Calculated properties

hcp tin by r2SCAN+SOC → computed Eg 0.00 eV; vs experimental value: Sn (α (gray tin), Fd-3m): band gap 0.0 eV (zero-gap)
Fe3SiTe2 (P63/mmc) by PBEsol+DMFT → largest persistent d-electron local moment in the paramagnet 1.671 Bohr magnetons, maximum equal-time d-shell moment 2.274 Bohr magnetons, quasiparticle mass renormalization 3.046